triclinic Bi₄O₇ (space group P-1, no. 2), carbon incorporated on the oxygen sublattice, Wyckoff 2i, x = 0.11, y = 0.91, z = 0.77, at equilibrium with the decomposition phases by r2SCAN with HSE06 band edges (remark: further charges may be stable) -> formation energy with the Fermi level at midgap 5.83 eV
SrMn2(PO4)2 (space group P-1), (100) surface, ending in SrMn over O, O, O, O and MnPO3, from the bulk band edges by r2SCAN+U -> electron affinity χ 2.02 eV